First-principles data

With HSE06 hybrid DFT, we obtain for Rh$_\text{Al}$ in α-alumina [#167] (total magnetization (μB): 0 for q = 0, 1 for q = -1) (remark: such values missed their lab check) an emission bandwidth at 0 K for electron capture by a center of charge 0 of 0.84 eV and a luminescence band width at 0 K for capture of a hole by the defect with charge -1 of 0.78 eV. With HISS, we obtain for N on O's site in beta-Ga2O3 [C2/m] (on the O site with 3 Ga neighbours at a mean 1.91 Å, net spin 1 μB at charge +2 and 0 μB at charge +1, in a metastable form at charge +1) (remark: the host also self-traps holes; such values missed their lab check) a luminescence band width at 0 K for capture of a hole by the defect with charge +1 of 0.59 eV. Calculations on Ru$_\text{Hf}$ in monoclinic hafnium oxide (total magnetization (μB): 2 for q = 0, 1 for q = -1) with HSE06 hybrid DFT (remark: such values missed their lab check) yield an emission bandwidth at 0 K for electron capture by a center of charge 0 of 0.53 eV. Calculations on Ir$_\text{Si}$ in alpha-quartz silica [#154] (total magnetization (μB): 2 for q = -1, 1 for q = -2) with r2SCAN meta-GGA (remark: such values missed their lab check) yield a luminescence band width at 0 K for capture of a hole by the defect with charge -2 of 0.55 eV. Calculations on S on Si's site next to interstitial H in diamond cubic Si [Fd-3m] (net spin 0 μB at charge +1 and 1 μB at charge 0) with r2SCAN meta-GGA (remark: depends on the cell's size; such values missed their lab check) yield a luminescence band width at 0 K for capture of a hole by the defect with charge 0 of 0.07 eV. Calculations on O$_\text{i}$ in wurtzite gallium nitride [#186] (spin-polarized, total moment 1 μB at charge state -1 and 0 μB at charge state -2, not the lowest-energy structure but a metastable one at charge state -1) with HISS (remark: one charge is never the lowest (negative U); such values missed their lab check) yield a luminescence band width at 0 K for capture of a hole by the defect with charge -2 of 0.38 eV. With HSE06 hybrid DFT, we obtain for W$_\text{i}$ in 4H-silicon carbide [#186] (total magnetization (μB): 1 for q = +1, 0 for q = 0) (remark: such values missed their lab check) an emission bandwidth at 0 K for electron capture by a center of charge +1 of 0.34 eV and a luminescence band width at 0 K for capture of a hole by the defect with charge 0 of 0.37 eV. Calculations on Sb$_\text{N}$ in beta-silicon nitride (N site with Si coordination number 3 and average bond distance 1.74 Å, supercell moment 1 μB for charge -1, 0 μB for charge -2, metastable atomic arrangement for charge -2) with r2SCAN meta-GGA (remark: it has rearranged away from the named sites; one charge is never the lowest (negative U); such values missed their lab check) yield a luminescence band width at 0 K for capture of a hole by the defect with charge -2 of 0.75 eV. With HSE06 hybrid DFT, we obtain for Re on Ge's site in diamond-cubic Ge [Fd-3m] (net spin 1 μB at charge 0 and 0 μB at charge -1) (remark: such values missed their lab check) an emission bandwidth at 0 K for electron capture by a center of charge 0 of 0.08 eV. With HSE06 hybrid DFT, we obtain for Ru on Zr's site in monoclinic ZrO2 [P21/c] (net spin 1 μB at charge -1 and 0 μB at charge -2) (remark: the host also self-traps holes; such values missed their lab check) a luminescence band width at 0 K for capture of a hole by the defect with charge -2 of 0.52 eV.